First-principles data

When Cd<sub>2</sub>Zn<sub>3</sub>S<sub>2</sub>Te<sub>3</sub> in R3m (+1% biaxial strain parallel to (0001)) is calculated with PET-OMat-S+D3(BJ) (machine-learned potential), the E(ε) − E(0) is 1.620 meV per atom and the mean biaxial stress (tension positive) is 0.932 GPa.
We ran HSE12 on MgCr<sub>3</sub>VTe<sub>8</sub> in R3m and found that its magnetization M is 0.73 μ_B/atom.
We ran r2SCAN on La<sub>3</sub>Si<sub>2</sub>C<sub>2</sub> in I4/mmm and found that its cell volume per atom is 21.7 A^3/atom.
We ran HSE06+BSE on CdPO2F in P21/m and found that its lowest direct exciton binding energy is 0.624 eV and its first bright exciton energy E<sub>X</sub> is 2.391 eV.
We ran r2SCANh on ordered Cd<sub>0.25</sub>Mg<sub>0.75</sub>S in I-42m and found that its theoretical electronic band gap is 3.92 eV.
We ran HSE06 on MoTa<sub>2</sub>SnSe<sub>8</sub> in P2/m and found that its theoretical electronic band gap is 0.00 eV.
We ran WC on Ta2WFe in P4/mmm (spins ferromagnetic) (remark: doubtful: the run may have ended in a false, metastable or unconverged electronic or spin state) and found that its magnetization M is 0.00 μ_B/atom.
When Ti2Mo3 in R-3m is calculated with HSE06, the density of electronic states g(E) within roughly 0.2 eV on either side of the Fermi level is 0.778 states/eV per atom.